First-principles data

When the As–H complex (As_B–H_i) in c-BAs (charge +1, C3v symmetry, local vibrational mode: the highest of 2, mainly a stretch of As-H) is calculated with r2SCAN (remark: the cell may be too small), the single-mode anharmonic fundamental ν_01 is 1975 1/cm, the first overtone ν_02 (anharmonic) is 3871 1/cm, the anharmonically corrected fundamental band position after H-to-D exchange is 1420 1/cm, the hydrogen-to-deuterium ratio of anharmonic vibrational wavenumbers is 1.391 and the anharmonic frequency shift relative to the harmonic value is -4.1 %.

We ran r2SCAN on the Mg–H complex (Mg_B–H_i) in BN (space group F-43m) (charge 0, nearly C3v symmetry, local vibrational mode: the only one, mainly a stretch of N-H) and found that its single-mode anharmonic fundamental ν_01 is 3412 1/cm, its first overtone ν_02 (anharmonic) is 6604 1/cm, its anharmonically corrected fundamental band position after H-to-D exchange is 2532 1/cm, its hydrogen-to-deuterium ratio of anharmonic vibrational wavenumbers is 1.348 and its anharmonic frequency shift relative to the harmonic value is -5.6 %.